DFT results

Compound, Space group, observed, Theory, Result
Ca4Tl3F2, I4/mmm, -, r²SCAN+rVV10, ρ 6.39 g/cc; E_hull (compound itself excluded from the hull) 33 meV atom⁻¹; cohesive energy 3.72 eV per atom; DOS at the Fermi level 0.46 per eV per atom
AsTe, Fm-3m, -, r²SCAN+rVV10, ρ 6.63 g/cc; E_hull (compound itself excluded from the hull) 125 meV atom⁻¹; cohesive energy 2.66 eV per atom; DOS at the Fermi level 0.48 per eV per atom
BaAuPb, P-6m2, -, DFT-LDA, ρ 10.36 g/cc; DOS at the Fermi level 0.33 per eV per atom
Ca2H2O, P-3m1, -, r2SCAN meta-GGA, ρ 2.50 g/cc; E_hull (compound itself excluded from the hull) 56 meV atom⁻¹; cohesive energy 3.97 eV per atom
ZrNiBe4, P-6m2, -, DFT (PBEsol), ρ 4.81 g/cc; DOS at the Fermi level 0.35 per eV per atom
Pb2OF2, P-4m2, "Pb2OF2 (P42/nmc): density = 8.16 g/cm³ (single crystal, measured density)", r2SCAN meta-GGA, ρ 8.05 g/cc; E_hull (compound itself excluded from the hull) 271 meV atom⁻¹; cohesive energy 3.82 eV per atom
SrN (strontium mononitride), C2/m, -, rev-vdW-DF2, ρ 4.01 g/cc; E_hull (compound itself excluded from the hull) -3 meV atom⁻¹; DOS at the Fermi level 0.43 per eV per atom
CsBr2Cl (caesium dibromochloride), Pmma, -, r²SCAN+rVV10, ρ 3.19 g/cc; E_hull (compound itself excluded from the hull) 69 meV atom⁻¹; cohesive energy 2.42 eV per atom
YPaPt4, Cmcm, -, r2SCAN meta-GGA, ρ 15.63 g/cc; E_hull (compound itself excluded from the hull) -10 meV atom⁻¹; cohesive energy 6.73 eV per atom; DOS at the Fermi level 0.46 per eV per atom
Rh2Se3, R-3c, -, r2SCAN meta-GGA, ρ 7.74 g/cc; E_hull (compound itself excluded from the hull) 6 meV atom⁻¹; cohesive energy 4.20 eV per atom; DOS at the Fermi level 0.05 per eV per atom
KNaNiO3, Cmcm, -, r²SCAN+U, ρ 3.56 g/cc; E_hull (compound itself excluded from the hull) 137 meV atom⁻¹
Ba3ZnNb2O9 (barium zinc niobium oxide), P-3m1, "density = 6.511 g/cm³ (1:2 ordered hexagonal perovskite, theoretical density from lattice parameters)", r2SCAN meta-GGA, ρ 6.50 g/cc; E_hull (compound itself excluded from the hull) -24 meV atom⁻¹; cohesive energy 6.08 eV per atom
BeNF7, R3m, -, optB86b-vdW, ρ 2.12 g/cc; E_hull (compound itself excluded from the hull) 67 meV atom⁻¹
Hg2SO3F2, Pm, -, r²SCAN+D4, ρ 5.99 g/cc; E_hull (compound itself excluded from the hull) 24 meV atom⁻¹
TcH, Fm-3m, -, r2SCAN meta-GGA, ρ 10.27 g/cc; E_hull (compound itself excluded from the hull) 75 meV atom⁻¹; DOS at the Fermi level 0.42 per eV per atom
BiAuO2, C2/c, -, r2SCAN meta-GGA, ρ 9.51 g/cc; cohesive energy 3.62 eV per atom
Mn3CuAu, I4mm, -, r2SCAN meta-GGA, ρ 9.62 g/cc; cohesive energy 3.60 eV per atom; DOS at the Fermi level 0.33 per eV per atom
HCl, P63/m, HCl (solid): density = 1.503 g/cm³ (78 K), PBE+D3, ρ 1.48 g/cc
Ni2Si5P7, C2, -, r2SCAN meta-GGA, ρ 3.25 g/cc; E_hull (compound itself excluded from the hull) 12 meV atom⁻¹; cohesive energy 4.32 eV per atom
β-SnSe, Cmcm, SnSe (Pnma): density = 6.179 g/cm³, optB86b-vdW, ρ 6.18 g/cc; E_hull (compound itself excluded from the hull) 8 meV atom⁻¹
NaRhSn, Pnma, -, DFT (PBEsol), ρ 6.62 g/cc; DOS at the Fermi level 0.41 per eV per atom
Li2Pd, I4/mmm, -, DFT (PBEsol), ρ 4.86 g/cc; DOS at the Fermi level 0.26 per eV per atom
K2HgSnTe4, I-42m, -, r²SCAN+rVV10, ρ 5.58 g/cc; E_hull (compound itself excluded from the hull) -24 meV atom⁻¹; cohesive energy 2.70 eV per atom
MgS2, Pnnm, -, r²SCAN+rVV10, ρ 2.55 g/cc; E_hull (compound itself excluded from the hull) 42 meV atom⁻¹; cohesive energy 3.75 eV per atom